{"compound": "SrCa2F6", "space_group": "P-31m", "system": "+1.6% biaxial strain in the (0001) plane", "method": "PET-OMat-S (machine-learned potential)", "frequency of the lowest Γ-point optical mode (negative values denote imaginary frequencies) [cm⁻¹]": 87.64}
{"compound": "rhombohedral Pt2NiAl3", "space_group": "R3m, #160", "system": "biaxial ε_∥ = +0.5%, (11-20) plane", "method": "r2SCAN", "frequency of the lowest Γ-point optical mode (negative values denote imaginary frequencies) [cm⁻¹]": 73.31}
{"compound": "In3GaAl2Sb6", "space_group": "P3m1", "method": "PBEsol", "frequency of the lowest Γ-point optical mode (negative values denote imaginary frequencies) [cm⁻¹]": 23.76, "average lattice thermal conductivity at 300 K [W/(m K)]": 8.219, "lattice contribution to the thermal conductivity normal to the c axis at 300 K [W/(m K)]": 9.556, "directionally averaged lattice thermal conductivity at 300 K without isotope scattering [W/(m K)]": 8.283}
{"compound": "monoclinic CuBSSe", "space_group": "Cc, #9", "method": "r2SCAN", "frequency of the lowest Γ-point optical mode (negative values denote imaginary frequencies) [cm⁻¹]": 89.62, "direction-averaged optical dielectric constant": 8.358, "static refractive index n(0) averaged over directions": 2.891}